Q: What does r2SCAN+U give for MgNiMnF6 in P21/c?
A: The calculated bandgap is 3.76 eV.

Task: estimate the Boltzmann transport at a constant relaxation time (r2SCAN's bands fitted to HSE06's, with spin-orbit coupling) result for CdZnSb4 in P41 (temperature: 600, bands: hse06, doping: 19).
Answer: n-type Seebeck coefficient S (10¹⁹ cm⁻³, 600 K, CRTA) -408 uV/K, electron conductivity effective mass at 600 K and a carrier concentration of 10¹⁹ cm⁻³ 0.47 m_e, n-type complexity factor N_v*K* at 600 K and n = 10¹⁹ cm⁻³ 4.0, (S²σ)_max for electron doping (CRTA, τ = 10 fs, T = 600 K) 32.5 μW/(cm K²), peak thermoelectric power factor (PF) for electrons along the most favorable axis at 600 K with a constant relaxation time of 10 fs 44.0 μW/(cm K²) and n-type power factor anisotropy at 600 K (best-axis peak over worst-axis value at the same doping) 4.4

Task: estimate the DFT (r2SCAN) result for Ca3S2F4 in Pmc2_1.
Answer: mass density 2.92 g cm⁻³ and atomisation energy per atom 5.02 eV atom⁻¹

Q: What does DFT (r2SCAN) give for Sc3Mg7N2 (scandium magnesium nitride) in P-3m1?
A: The mass density is 2.40 g cm⁻³, the energy relative to competing phases is 20 meV/atom, the atomisation energy per atom is 3.52 eV atom⁻¹ and the electronic density of states at the Fermi level N(E_F) is 0.49 per eV per atom.

Q: What does r2SCAN+rVV10 give for MgCN2 in R-3m?
A: The shear modulus is 27 GPa and the Young modulus is 76 GPa.

Q: What does isotropic Eliashberg theory in r2SCAN give for Y3MgO (yttrium magnesium oxide) in Pm-3m?
A: The T_c from the isotropic Eliashberg equations using r2SCAN with any SOC correction applied is 0.0 K.

Q: What does DFT (r2SCAN) give for Cd4Mn8Se3S9 in P-4m2?
A: The magnetization M is 0.00 μB per atom.

Q: What does DFT (r2SCAN) give for Ti2SnO6 (titanium tin oxide) in P-31m?
A: The r2SCAN-BTE phonon thermal conductivity at 300 K, maximised over all directions is 7.98 W/(m K) and the κ_L(isotopically pure)/κ_L(natural) − 1 (r2SCAN, 300 K) is 0.7 %.

Task: estimate the Meep, on r2SCAN result for Mg8Ru5Os3B32 (magnesium ruthenium osmium boride) in Pm (gap: HSE06, wavelength: 193, period: 100, width: 30, height: 150).
Answer: wire-grid polarizer extinction ratio at 193 nm 25.6 dB and WGP transmittance at 193 nm 28 %

Task: estimate the r2SCAN+rVV10 result for HgGaSi5As3 in P1.
Answer: mean atomic volume 21.9 Å³/atom

Q: What does r2SCAN+rVV10 give for Mn4Sb2S7 in P-1?
A: The maximum magnetic moment on an individual atom is 4.28 μ_B, the μ_0M_s is 0.00 T and the energy gain of the FM state over the most stable alternative spin configuration is -72 meV per magnetic atom.

Task: estimate the a fit to the RPA's screening (on r2SCAN's bands) result for Ga19P7Se13 in Cm.
Answer: range-separation parameter μ 1.20 Å⁻¹

Q: What does phonons alone in r2SCAN, at 300 K give for CrB-type ScSi in Cmcm (spin-orbit: if heavy)?
A: The phonon-limited electrical resistivity at 300 K is 17.71 uOhm cm and the electron mean free path λ at 300 K (r2SCAN, with any SOC correction) is 9.3 nm.
In the lab, ScSi (Cmcm) shows a resistivity of 30 μΩ cm (293 K).

Q: What does r2SCAN+rVV10 give for BaIrP in P213?
A: The mass density is 8.81 g cm⁻³, the energy relative to competing phases is -132 meV/atom, the atomisation energy per atom is 5.52 eV atom⁻¹ and the electronic density of states at the Fermi level N(E_F) is 0.28 per eV per atom.

Task: estimate the r2SCAN+rVV10 result for Bi5Pd2Ge3Sb5O30 in P312.
Answer: bulk modulus K 160 GPa

Q: What does DFT (r2SCAN) give for KBa3Ta4O12 in Im-3m?
A: The mean atomic volume is 13.5 Å³/atom.